First-principles data

We ran r2SCAN meta-GGA on Au5In3 (Cmmm) and found that its unscreened Drude ħω_p is 7.64 eV, its unscreened plasma energy (minimum over polarisation directions) is 6.99 eV, its lowest plasmon energy is 10.17 eV, its negative of the ratio of the real to the imaginary part of the permittivity at 633 nm is 1.4, its solar absorptivity of the opaque material is 17 % and its luminous transmittance T_lum for a 10 nm thin film is 23 %.